compound; space group; system; method; remark; isotropic ¹⁴N hyperfine coupling a [MHz]; axial ¹⁴N hyperfine coupling b (A∥ = a + 2b) [MHz]; quadrupole coupling eQVzz/h of ¹⁴N [MHz]; field-gradient asymmetry η; net spin on the atom (in its Voronoi cell) [electrons]; net s spin on the atom (in its PAW sphere) [electrons]
beta-Si3N4; P63/m; P-on-Si substitution, charge -2, spin 1/2, about C1 symmetry, nucleus: N with 2 Si at 1.64 Å, 2.45 Å from the atom with the most spin; HSE06; this charge is never the stable one; 37.6; 4.47; -1.45; 0.49; 0.102; 0.013